When CaThF₆ (space group I2₁3, cubic) is calculated with r²SCAN, the heat of formation is -4.30 eV per atom. When LuIr2Ge2 (space group I4/mmm) is calculated with r²SCAN, the magnetization M is 0.00 μB per atom.